Computed values

compound	system	theory	calculated occupied–unoccupied gap at the Brillouin-zone centre (122-atom periodic sheet) [eV]
lone CH4 molecule on free-standing 2D h-BN with an 16-atom vacancy of four rings in a pyrene arrangement, the pore rim of 10 atoms each carrying one H	the relaxed defect's two sides differ, and one is called the upper, in its physisorption well on the way in from above	r2SCAN+rVV10	5.05